Calculated properties

At the r²SCAN level, Cl on the Te site (Cl(Te)) (next to 2 Cd and 2 Zn) in Cd2Zn2SeTe3 (#115) (substituted fraction x = 1/12) shows a substitution energy of 0.53 eV.

At the AM05 level, Ge on the B site (Ge(B)) in RbZn2BO3Cl2 (#155) (substituted fraction x = 1/4) shows a cell spin magnetic moment of 1 μ_B and a maximum local spin moment of 0.288 μ_B.

According to r²SCAN+SOC, Ca3Pt4Ga4 (I-42m) has an average DOS within approximately ±0.4 eV of the Fermi level of 0.320 states/eV per atom.

According to PET-OMat-S (machine-learned potential), the neutral Ga vacancy (V(Ga)) (site 5 of 6) in Ga6P3As2Sb (#8) (relative to the pure elements, supercell of 36 atoms) has an E_f of 2.72 eV.

According to GGA-PBEsol, Ti3Pt2NiSi3 (P3m1) has a computed largest Eg near the Fermi energy of 0.911 eV and a computed occupied-unoccupied gap of 0.911 eV.

At the r²SCAN level, the (001) surface of PtNi2 (Cmcm) (9.2 Å film) shows an average DOS within approximately ±0.2 eV of the Fermi level of 1.109 states/eV per atom, a spin polarization around the Fermi energy of -71.12 % and a maximum local spin moment of 1.013 μ_B.

At the rMS-RPBEl level, P on the S site (P(S)) (site 5 of 6) in WVS3Te (#156) (substituted fraction x = 1/18) (remark: doubtful: it includes the strain energy of another functional's geometry) shows a substitution energy of 0.91 eV.

At the r²SCAN level, Ga4AlBN4Bi2 (Cm) shows an average DOS within approximately ±0.4 eV of the Fermi level of 0.197 states/eV per atom.

At the MACE-MPA-0 (machine-learned potential) level, Mn4FeNi5 (#12) shows a volume of 12.5 Å³/atom.

As measured, TiSi2 (Fddd) has a work function of 3.95 eV. According to DFT-LDA, the hexagonal C40 titanium disilicide (0001) surface (t_film = 4.4 Å) has a WF of 4.26 eV.

At the r²SCAN level, ZrPd2Al5 (#139) shows an average DOS within approximately ±0.2 eV of the Fermi level of 0.188 states/eV per atom.

At the r²SCAN level, Br on the F site (Br(F)) (site 1 of 5) in NaHf2VF11 (#12) (substituted fraction x = 1/22) shows a substitution energy of 3.80 eV.

According to GGA-PBEsol, the neutral Ag vacancy (V(Ag)) (site 3 of 3) in NiAg3In6 (#156) (relative to the pure elements, supercell of 30 atoms) (remark: doubtful) has an E_f of -0.07 eV.

According to GGA-PBEsol, In on the Bi site (In(Bi)) (site 1 of 2) in La8SnBi4Te3 (#166) (substituted fraction x = 1/8) has a substitution energy of 1.57 eV.

At the GGA-PBEsol level, the AuZn2Ga (110) surface (#123) (t_film = 4.9 Å) shows an average DOS within approximately ±0.2 eV of the Fermi level of 0.337 states/eV per atom.

At the r²SCAN level, SrCaSnPbTe4 (P2/m) shows a volume of 34.8 Å³/atom.

At the HSE level, the (010) surface of PtNi3Si4 (P21/m) (3.4 Å film) (remark: doubtful: it includes the strain energy of another functional's geometry) shows a γ_surf of 1.56 J/m^2.

According to N12-SX, ordered Zr0.5Ti0.5Sb (#4) has an average DOS within approximately ±0.2 eV of the Fermi level of 0.383 states/eV per atom.

At the r²SCAN level, LaAg2Zn2 (I4/mmm) shows a computed energy gap of 0.00 eV.

According to r²SCAN+rVV10, the (110) surface of MgZrCo (Cmcm) (12.4 Å film) has an average DOS within approximately ±0.2 eV of the Fermi level of 0.757 states/eV per atom.

Measurements on PbSe (Fm-3m) find an electron affinity of 4.2 eV. At the GGA-PBEsol level, the (11-20) surface of PbSe (P63/mmc) (4.2 Å film) shows a conduction band minimum below the vacuum level of 3.64 eV.

According to HSE, Sb on the Sn site (Sb(Sn)) (site 1 of 6) in ordered Sn0.6Ge0.4 (#5) (substituted fraction x = 1/18) has an average DOS within approximately ±0.4 eV of the Fermi level of 0.133 states/eV per atom.

At the r²SCAN level, the CrRh2 (10-10) surface (#189) (t_film = 6.1 Å) (remark: doubtful) shows an average DOS within approximately ±0.2 eV of the Fermi level of 1.107 states/eV per atom, a spin polarization around the Fermi energy of 53.82 % and a maximum local spin moment of 3.455 μ_B.

At the HISS level, a neutral Pd vacancy (site 4 of 4) in Ca3MgPd8 (Cm) (36-atom cell) shows an average DOS within approximately ±0.4 eV of the Fermi level of 0.308 states/eV per atom.